1. adsorbate-free Co(0001), band of the bend of CH bonded to two C and Co (mixed with the bend of CH bonded to two C; the highest in wavenumber of 3 such; 2 modes per cell) at the reacting site after the step aniline → NHPh* + H* (aniline dissociates at a bond to H), 0.8 nm² cell: rev-vdW-DF2 (remark: such values missed their lab check in r2SCAN+rVV10; the product may have lower forms) harmonic band position averaged over modes with intensities as weights 1361 cm⁻¹
2. amorphous InGaZnO4 with a surface OH density of 6.9 nm⁻², band of the rock of SiH2 bonded to N and O (one mode per cell) at the reacting site before the step O-H* + O-SiH2(NEt2)* → (O)2SiH2* + HNEt2 (earlier: SiH2(NEt2)2 binds at O-H and loses NEt2 as HNEt2), 1.2 nm² cell: r2SCAN+rVV10 (remark: such values missed their lab check in r2SCAN+rVV10; one small patch, and a learned potential made the glass) harm. freq. 709 cm⁻¹
3. adsorbate-free Ru(0001), band of the rock of CH3 bonded to two Ru (the higher in wavenumber of 2 such; one mode per cell) at the reacting site after the step AlMe3 → AlMe2* + Me*, 1.0 nm² cell: r2SCAN+rVV10 (remark: such values missed their lab check in r2SCAN+rVV10; the product may have lower forms) harm. freq. 792 cm⁻¹, harmonic frequency with H replaced by D 583 cm⁻¹
4. bare Cu(111), band of the bend of CH bonded to two C and Cu (the 8th highest in wavenumber of 8 such; one mode per cell) at the reacting site after the step RuCp2 → Ru(C5H5)* + C5H5*, 0.9 nm² cell: r2SCAN+rVV10 (remark: such values missed their lab check in r2SCAN+rVV10; the product may have lower forms) harm. freq. 692 cm⁻¹, harmonic frequency with H replaced by D 511 cm⁻¹
5. bare Ir(111), band of the symmetric C-H stretch of CH2 bonded to C and Ir (one mode per cell) at the reacting site after the step Pt(MeCp)Me3 → C9H15Pt* + H* (Pt(MeCp)Me3 dissociates at a C-H bond of the ring's methyl), 1.0 nm² cell: PBEsol (remark: such values missed their lab check in r2SCAN+rVV10; the product may have lower forms) harm. freq. 2991 cm⁻¹
6. gallium nitride (GaN), F-Li pair (F_N–Li_Ga), charge 0, Cs symmetry, local vibrational mode: the 4th highest of 6, in a phonon gap: r²SCAN (remark: its lab check passed, but had no case like this) harm. freq. 424 cm⁻¹, ω_harm (⁶Li substituted for ⁷Li at the defect Li) 432 cm⁻¹
7. α-cristobalite SiO2(101) with 4.9 single silanols per nm², band of the Si-O stretch of OH bonded to Si (mixed with the bend of OH bonded to Si; motion of the slab's own bonds; the higher in wavenumber of 2 such; one mode per cell) at the reacting site before the step O-SiMe3* + ZrCp(NMe2)3 → O-Zr(C5H5)(NMe2)2* + SiMe3(NMe2) (earlier: SiMe3(NMe2) binds at O-H and loses NMe2 as HNMe2), 1.6 nm² cell: r2SCAN+rVV10 (remark: such values missed their lab check in r2SCAN+rVV10) harm. freq. 952 cm⁻¹
8. Si(100)-(2×1), with one OH and one H on each dimer, and every OH on the same side of the row, band of the Si-O stretch of O bonded to Mo and Si (mixed with the symmetric Mo-O stretch of O bonded to Mo and Si; the higher in wavenumber of 2 such; one mode per cell) at the reacting site after the step O-H* + O-MoO2Cl* → (O)2MoO2* + HCl (earlier: MoO2Cl2 binds at O-H and loses Cl as HCl), 1.2 nm² cell: rev-vdW-DF2 (remark: the product may have lower forms) harm. freq. 805 cm⁻¹
9. bixbyite scandium oxide, Mg-N pair (Mg_Sc–N_O), charge +1, C1 symmetry, local vibrational mode: the only one, mainly a stretch of O-N: RPBE at r2SCAN's lattice (remark: its lab check passed, but had no case like this) harm. freq. 969 cm⁻¹
10. adsorbate-free Mo(110), band of the in-plane vibration of H bonded to three Mo (mixed with the up-and-down vibration of H bonded to three Mo; the 3rd highest in wavenumber of 3 such; 2 modes per cell) at the reacting site before the step SiH2* → SiH* + H* (earlier: SiH4 dissociates at its bond to H, then the fragment gives H to the face), 1.1 nm² cell: r2SCAN+rVV10 (remark: such values missed their lab check in r2SCAN+rVV10) harmonic band position averaged over modes with intensities as weights 790 cm⁻¹, harmonic frequency with H replaced by D 559 cm⁻¹
11. clean Si0.5Ge0.5(001)-2×1, band of the rock of SiH3 bonded to Si (2 modes per cell) at the reacting site after the step Si2H6(g) → Si2H5* + H* (at the two atoms of one dimer (bare Si and bare Si)), 2.5 nm² cell: r2SCAN+rVV10 (remark: the product may have lower forms) harmonic band position averaged over modes with intensities as weights 516 cm⁻¹, harmonic frequency with H replaced by D 409 cm⁻¹
12. β-Si3N4(0001) covered with NH2 (6.0 nm⁻²) and NH (6.0 nm⁻²), band of the symmetric Ru-C stretch of C bonded to O and Ru (one mode per cell) at the reacting site after the step Ru(chd)(CO)3 → Ru(chd)(CO)2* + CO (chd = 1,3-cyclohexadiene), 1.5 nm² cell: PBEsol (remark: such values missed their lab check in r2SCAN+rVV10; the product may have lower forms; less sure, as it couples to atoms that were held) harm. freq. 503 cm⁻¹
13. adsorbate-free Rh(111), band of the rock of CH3 bonded to C (mixed with the twist of CH2 bonded to C and two Rh; the 3rd highest in wavenumber of 3 such; one mode per cell) at the reacting site before the step Et* + H* → C2H6 (earlier: C2H6 dissociates at a bond to H), 1.0 nm² cell: rev-vdW-DF2 (remark: such values missed their lab check in r2SCAN+rVV10) harm. freq. 856 cm⁻¹
14. sapphire (alumina), C-Si pair (C_Al–Si_Al), charge -1, C1 symmetry, local vibrational mode: the highest of 5: RPBE at r2SCAN's lattice (remark: its lab check passed, but had no case like this) harm. freq. 1141 cm⁻¹
15. HfZrO4 (Pc), N on O's site next to Si on Hf's site, polar orthorhombic phase, Hf and Zr in alternate (001) planes, charge +3, at a 3-fold site of O, C1 symmetry, local vibrational mode: the 2nd highest of 2: r²SCAN (remark: its lab check passed, but had no case like this) harm. freq. 843 cm⁻¹, ω_harm (defect ²⁸Si → ³⁰Si) 834 cm⁻¹, harmonic vibrational frequency with ¹⁸O substituted for ¹⁶O at an O site 1.69 Å from the defect Si atom 827 cm⁻¹
16. 4H-silicon carbide (P6_3mc, no. 186), B-Ga pair (B_Si–Ga_Si), 4H polytype, charge 0, C1 symmetry, local vibrational mode: the highest of 2, mostly of atoms other than the defect's B, in a phonon gap: PBEsol at r2SCAN's lattice (remark: its lab check passed, but had no case like this) harmonic wavenumber for a supercell of 96 lattice sites with single-k-point sampling 665 cm⁻¹